DFT results

crystal & space group & case & theory & remark & result \\
\hline
GaN & - & (10$\bar{1}$0) slab, thickness t = 13.8 Å & LDA & doubtful: it includes the strain energy of another functional's geometry & specific surface energy 1.93 J/m² \\
hexagonal GaTe & P63/mmc & sheet, 2 layers & PBE+D3(BJ) & - & mean nearest-neighbour (NN) spacing 2.564 Å; thickness t measured between outermost atomic centres 13.38 Å; avg. interlayer spacing 8.365 Å \\